First-principles data

| Crystal | Symmetry | Case | Functional | Remark | Electronic DOS in a window of about ±0.2 eV centered on the Fermi energy [states/eV per atom] |
|---|---|---|---|---|---|
| SrCa2Zn2(100) | Cmmm | t_film = 6.6 Å | HSE06 hybrid DFT | doubtful | 0.677 |